DFT results

[HSE06-D3(BJ)//r2SCAN+rVV10] amorphous SiO2 with 4.1 OH per nm², reaction MoF6 → MoF5* + F* at a full inhibitor layer of acetylacetone (enol) (bound by Hacac → C5H7O2* + H*; 0.7 per nm²), 1.45 nm² cell (remark: not checked against measurements; a product has no bond to the surface, and might desorb; one patch of a glass that a learned potential made; the slab has a lower form): final-state energy with products adsorbed, relative to reactants at infinite separation = -1.33 eV
[optB88-vdW//rev-vdW-DF2] the reaction CH3NHCH2* → CH3NHCH* + H* on Ru(0001) (remark: not checked against measurements): ΔEr (each adsorbed species calculated separately) = -0.19 eV
[ωB97M-V//r2SCAN+rVV10] Si(100)-(2×1), with one H on each dimer atom, etch step (*Si)SiF3 + HCl(g) → *SiH + SiClF3(g) (HCl breaking the last Si-Si back bond; once the site has reacted with 2 HF), 1.18 nm² cell (remark: not checked against measurements; other bonds change too; the product probably lies well above its usual form): energy of reaction between the separated reactants and the separated products = -0.01 eV
[RPBE//rev-vdW-DF2] dissociation of adsorbed Mo(NH)(OH)Cl2 into adsorbed Mo(NH)(OH)Cl and Cl on Mo/N-terminated β-Mo2N(001) (remark: this method puts whole depositions too far uphill; the program warned about an electronic state): ΔEr (each adsorbed species calculated separately) = 0.24 eV
[optB88-vdW//rev-vdW-DF2] H atom transfer from adsorbed CH3OH to the Si-terminated CoSi2(111) surface, leaving CH3O* (remark: not checked against measurements): ΔEr (each adsorbed species calculated separately) = -0.70 eV
[ωB97M-V//r2SCAN+rVV10] hydroxylated monoclinic HfO2(-111) surface with terminal and bridging OH densities of 2.3 and 2.3 nm⁻², respectively, reaction O-H* + (O)2Hf(NEtMe)2* → (O)3Hf(NEtMe)* + HNEtMe (later ligand exchange; following O-H* + Hf(NEtMe)4 → O-Hf(NEtMe)3* + HNEtMe and then O-H* + O-Hf(NEtMe)3* → (O)2Hf(NEtMe)2* + HNEtMe; the grafted Hf is bonded to three O of the surface), surface cell area 1.31 nm² (remark: not checked against measurements): energy change of reaction, final state = separated products = 2.65 eV, reaction energy to the separated products at the best site found = 1.85 eV, reaction energy with products still adsorbed = 0.76 eV, E_des of the gaseous product = 1.89 eV
[r2SCAN+rVV10] bare Cu(111) surface, reaction C4H10N* + H2 → BuNH2 + H* at a full inhibitor layer of butylamine (bound by BuNH2 → C4H10N* + ½ H2; 6.1 per nm²), 1.48 nm² surface unit cell (remark: this method missed its lab check on layers' densities and losses): final-state energy with products adsorbed, relative to reactants at infinite separation = -0.73 eV, E(separated products) − E(separated reactants) = 0.27 eV, overall reaction energy, separated reactants to separated products (annealed surface) = 0.15 eV, product desorption energy = 1.00 eV
[r2SCAN+rVV10] fluorinated alpha-Al2O3(0001), 15.3 F/nm², ligand transfer F* + AlCl(CH3)2 → CH3* + AlFCl(CH3), which hands CH3 to a top Al atom (originally bonded to 3 O and 3 F), surface unit cell of 1.37 nm² (remark: not checked against measurements; a surface atom is also pulled from its site; the product has a lower form): energy of reaction between the separated reactants and the separated products = 2.35 eV, desorption energy (E_des) of the gas-phase product = 1.79 eV